{"formula": "m-hafnia", "case": "H in an interstitial position (H_i), defect charge of +1", "xc": "r2SCAN", "Bader effective charge of an individual O atom at a distance of 3.1 Å from the defect center [e]": -1.29, "Bader effective charge of an individual O atom at a distance of 3.7 Å from the defect center [e]": -1.35, "Bader effective charge of an individual O atom at a distance of 4.2 Å from the defect center [e]": -1.34, "Bader effective charge of an individual O atom at a distance of 4.6 Å from the defect center [e]": -1.34}
{"formula": "tetragonal (P42/nmc) Hf0.5Zr0.5O2 with La on 12.5% of the cation sites, Ge on 6.25% of the cation sites and compensating vacancies on 3.12% of the O sites", "case": "stress-free, one quasi-random Hf13Zr13La4Ge2O62 cell", "xc": "r2SCAN+rVV10", "remark": "the tetragonal cell is distorted, and is tetragonal only on average; the atoms moved further after the cell was relaxed, which leaves some stress", "effective coordination number of lanthanum": 7.6, "d_mean(La), bond length [Å]": 2.444, "effective coordination number of hafnium": 6.5, "d_mean(Hf), bond length [Å]": 2.128, "effective coordination number of zirconium": 6.4, "d_mean(Zr), bond length [Å]": 2.138}
{"formula": "Σ35 (513)[11-2] symmetric tilt grain boundary in bcc Ta", "xc": "RPBE", "remark": "not checked against measurements; may depend on the cell's size", "separation energy [J m-2]": 3.47}
{"formula": "aluminum nitride (AlN)", "sg": "No. 186", "case": "primary N recoil, wurtzite, PKA bonded to 4 Al, 192-atom supercell at 0 K, launched toward a bonded neighbor about 3° off that bond axis, 3° from the direction to a bonded neighbor, 71° from the c axis, impact parameter 0.1 Å with the Al atom 1.9 Å ahead", "xc": "r2SCAN molecular dynamics", "greatest distance of the primary recoil atom from its original site for an initial kinetic energy of 35.7 eV [Å]": 1.73, "greatest distance of the primary recoil atom from its original site for an initial kinetic energy of 39.1 eV [Å]": 1.79, "greatest distance of the primary recoil atom from its original site for an initial kinetic energy of 42.8 eV [Å]": 1.85}
{"formula": "the aqueous cleavage of the Si-C bond of SiF3-CH3 (a cluster model of a low-k organosilicate) by HF", "case": "2 further explicit waters, etchant at 1 mol/L, associative path", "xc": "r2SCAN-D4/SMD//B3LYP-D4", "remark": "this method missed its lab check", "Gibbs free energy of the reactant complex relative to the separated reactants at 25 °C [kJ/mol]": 27.2, "ΔG at 25 °C from the separated reactants to the first transition state (Si–F bond formation with hydrogen transfer) [kJ/mol]": 34.6, "Gibbs free energy of the intermediate (adduct) relative to the separated reactants at 25 °C [kJ/mol]": 30.3, "Gibbs energy of the second transition state relative to the separated reactants (Si-O forms, Si-C breaks and 2 H transfers, 25 °C) [kJ/mol]": 122.7, "ΔG of the product complex vs. separated reactants (25 °C) [kJ/mol]": -74.0}
{"formula": "the intrinsic stacking fault on (111) in a random diamond-cubic Si0.5Ge0.5 alloy", "case": "without segregation", "xc": "HSE06 on r2SCAN geometries", "remark": "the same calculation in r2SCAN missed its lab check", "fault energy γ [mJ/m²]": 56.5}
{"formula": "scandium trialuminide (Al3Sc)", "sg": "No. 221", "case": "interstitial P (P_i) diffusion, highest saddle point along the three-dimensional migration path, P adjacent to 3 Al and 2 Sc", "xc": "r2SCAN", "net Bader charge of phosphorus [e]": -2.42, "volume of the P atom's Bader basin [Å^3]": 24.0}
{"formula": "5-layer stack of MoS2 in AbA BcB AbA BcB CbC stacking", "case": "registry given bottom first, anions in caps", "xc": "optB86b-vdW", "remark": "not checked against measurements", "vertical distance between the adjacent surface atomic planes of layers 1 and 2, counted from the bottom [Å]": 3.035, "vertical distance between the adjacent surface atomic planes of layers 2 and 3, counted from the bottom [Å]": 3.036, "vertical distance between the adjacent surface atomic planes of layers 3 and 4, counted from the bottom [Å]": 3.036, "vertical distance between the adjacent surface atomic planes of layers 4 and 5, counted from the bottom [Å]": 3.059}
{"formula": "Si(001)-(2×1) with SB steps having rebonded edges and H passivation away from the reaction site", "case": "reaction AsH3(g) → AsH2* + H* (dissociative adsorption) at the two atoms of the upper terrace's last dimer (bare Si and bare Si), cell cross-section 4.73 nm² parallel to the surface", "xc": "r2SCAN+rVV10", "d(As–Si) at the TS (bond formed) [Å]": 2.43, "d(H–Si) at the TS (bond formed) [Å]": 2.28, "R(As-H) in the transition-state geometry, bond broken [Å]": 1.60, "lower bound on ν_imag at the transition state [cm-1]": 811}
{"formula": "bare GaN(10-10)", "case": "surface Ga atom (bonded to 3 N, and to O of the adsorbate; level with the adsorbate-free surface's top heavy atom) beside reacted acetic acid (split into C2H3O2 (on Ga) and H (on N)), coverage 1.01 per nm²", "xc": "PBEsol ΔSCF on r2SCAN+rVV10 geometries", "remark": "its lab check passed, but had no case like this; its calibration, in a metal, may not carry over; other products may be lower", "Ga 2p3/2 core-electron binding energy (CEBE) from the adsorbate-free substrate's vacuum level on a scale anchored to one measured line [eV]": 1121.77}
{"formula": "a-SiO2 with a surface OH coverage of 4.1 per nm²", "case": "reaction [CHO2]* + MoCl5 → Cl* + [CHO2]MoCl4 at a full inhibitor layer of HCOOH (bound by HCOOH + OH* → CHO2* + H2O; 4.1 per nm²), less one molecule per cell,, cell footprint 1.45 nm²", "xc": "r2SCAN+rVV10", "remark": "an unconfirmed saddle; one patch of a glass that a learned potential made; the slab has a lower form", "reacting Mo–O bond distance at the saddle point [Å]": 2.57, "reacting Cl–Si bond distance at the saddle point [Å]": 2.19, "reacting Mo–Cl bond distance at the saddle point [Å]": 3.09, "reacting O–Si bond distance at the saddle point [Å]": 1.88}
{"formula": "antimonselite (antimony triselenide)", "case": "Ga replacing Sb (Ga_Sb), Wyckoff 4c, CN = 5 (Se), d_avg = 2.84 Å", "xc": "DD-RSH-CAM", "remark": "a charge may not be stable; a lower state may be missing", "(0/2−) charge transition level above the VBM [eV]": 1.23, "(0/2−) charge transition level below the CBM [eV]": 0.17}
{"formula": "gaseous BCl2", "xc": "ωB97X-D3(BJ)", "electric dipole magnitude [D]": 0.28}
{"formula": "LaIr5", "sg": "P6/mmm", "case": "r2SCAN structure", "xc": "HSE06 + Boltzmann transport with a constant mean free path", "remark": "the same calculation in r2SCAN missed its lab check", "weak-field ordinary Hall coefficient at 295 K with the magnetic field along the a axis [×10⁻¹⁰ m³/C]": 0.762, "low-field ordinary Hall coefficient R_H at 295 K for B ∥ c [×10⁻¹⁰ m³/C]": 1.38, "low-field ordinary Hall constant at 295 K, averaged over field directions (positive if hole-like) [×10⁻¹⁰ m³/C]": 0.967}
{"formula": "TiN(100) (clean surface)", "case": "reaction [C4H10O3Si]H* + MoCl5 → [C4H10O3Si]MoCl4* + HCl at a full inhibitor layer of butyltrihydroxysilane (bound by Si(nBu)(OH)3 → SiC4H11O3* + ½ H2; 5.6 per nm²), less one molecule per cell,, surface cell area 1.78 nm², p = 10 Pa", "xc": "transition-state theory on optB88-vdW//r2SCAN+rVV10", "remark": "not checked against measurements; the adsorbed precursor is ionized, so this holds only at about one per cell; with estimated vibrations", "Arrhenius activation energy of the reaction from the adsorbed state at 400 °C [eV]": 1.81, "log10(k/s⁻¹) from the adsorbed state at 400 °C": -2.8}
{"formula": "gaseous SiI(NMe2)2", "case": "name: bis(dimethylamido)iodosilicon", "xc": "r2SCAN-D4//ωB97X-D3(BJ)", "remark": "not checked against measurements", "IP_vert [eV]": 6.92, "adiabatic IE [eV]": 5.87, "vertical electron affinity (VEA) [eV]": 0.78, "adiabatic electron affinity (AEA) [eV]": 1.78, "vertical detachment energy (VDE) of the anion [eV]": 2.54}
{"formula": "a Ga dangling bond (backed by two As and one O) near the interface of Al2O3 on cation-terminated In0.5Ga0.5As(001)", "case": "0.5 Å into the In0.5Ga0.5As from interface 1, the upper cation-terminated (001) face of In0.5Ga0.5As against Al2O3, total charge 0, reaction: Ga• + H2O → Ga-OH + H", "xc": "LC-ωPBE + transition-state theory with a kT/h prefactor", "remark": "one path at one site in one model; the dangling bond's spin starts on another atom; the released atom ends up bonded, not free; the reactants have a lower arrangement; not checked against measurements", "log10(k_forward [s⁻¹]), ZPE included, at 125 °C": 3.2, "log10(k_forward [s⁻¹]), ZPE included, at 400 °C": 7.4}
{"formula": "SiH2Cl2···(CH3)2NNH2 precursor complex on the gas-phase protolysis pathway to SiHCl2NHN(CH3)2 + H2", "case": "total electron spin 0", "xc": "ωB97X-D3(BJ)", "S − ΣS(free reactants) at 298 K, 1 bar [J/(mol K)]": -169.8, "net Hirshfeld charge on the first reactant moiety [e]": -0.22}
{"formula": "(N, H) co-doped rutile TiO2 (1 O-site N and 1 interstitial H in 8 f.u.)", "case": "lowest-energy config. found, zero-stress cell, s.g. Cm, ideal-rutile axes a ≤ b, monodomain, const. strain, 0 K", "xc": "LDA", "remark": "the same calculation in r2SCAN+rVV10 missed its lab check; undoped rutile TiO2 comes out much too soft", "secant permittivity along c between ±1 MV/cm": 226, "polarization change ΔP along c under an applied field of 1 MV/cm [μC/cm2]": 19.90, "charged energy density for a c-axis field of 1 MV/cm [J/cm³]": 9.56}
{"formula": "wurtzite ZnO alloyed with Be at 8.33% of the cation sites", "case": "zero stress, one Zn44Be4O48 special quasirandom structure (SQS), single-domain", "xc": "r2SCAN", "remark": "the same calculation in r2SCAN+rVV10 missed its lab check", "d33 [pm/V]": 10.2, "d31 [pm/V]": -5.1, "d15 [pm/V]": -11.3, "effective d33,f of a film clamped by its substrate, along c [pm/V]": 5.24}
{"formula": "Mo at the Σ11 (113)[1-10] symmetric tilt grain boundary in fcc Cu", "case": "substituting for Cu 1.2 Å from the boundary plane, one solute atom per 0.85 nm²", "xc": "r2SCAN", "remark": "this method missed its lab check", "energy change on moving the solute from a substitutional site in bulk Cu to the segregation site [eV]": -0.05}
{"formula": "reaction Mo((CH3)3CN)2(N(CH3)2)2* → Mo((CH3)3CN)2(CH3NCH2)(N(CH3)2)* + H* on Mo(110) precovered with 2.3 (CH3)3CN per nm²", "case": "1.75 nm² of surface per periodic cell", "xc": "RPBE//rev-vdW-DF2", "remark": "the reactant is unbound in this method, so this means little", "reaction barrier measured from the adsorbed reactant [eV]": 0.55}
{"formula": "atomic boron incorporated interstitially just below the Al-terminated (100) facet of RuAl", "case": "B: 1.4 at./nm², strongest-binding site 2.15–4.3 Å deep", "xc": "rev-vdW-DF2", "remark": "this method missed its lab check on pure metals", "formation energy of absorbed B from gas-phase BH3 with 3/2 H2(g) as by-product (negative means exothermic) [eV]": -0.12, "ΔE vs. B(ads) [eV]": -0.71}
{"formula": "a-In–Ga–Zn–O with cation ratio In:Ga:Zn = 3:1:2", "case": "In atom (with a share of the trapped electrons; neighbours O at 2.05, 2.18, 2.23 and 2.25 Å; nearest metal In at 2.88 Å; 5.35 Å from the defect) at interstitial H (charge -1; as a hydroxyl; nearest metals Zn at 2.3 Å, Zn at 2.5 Å, In at 2.8 Å, In at 2.8 Å and Zn at 2.9 Å)", "xc": "r2SCAN ΔSCF", "remark": "not checked against measurements; a learned potential made the glass; it may ionize in a larger cell; metals trap two of the electrons, and in HSE06 such forms are almost never as stable as charge +1; without the cell's charged background, about 0.2 eV higher per unit of positive charge", "In 3d chemical shift in binding energy, referenced to the average of all In sites in the defect-free film [eV]": -0.74}